Calculated properties

1. N dangling bond (backed by two Si) near the interface of Si3N4 on GaN(1-100), in the amorphous Si3N4, 1.5 Å away from interface 1: HISS (remark: one site in one model; shallow levels aren't counted) charge state with minimum formation energy at the GaN VBM 1 e, charge state with the lowest formation energy for EF at the CBM of GaN -1 e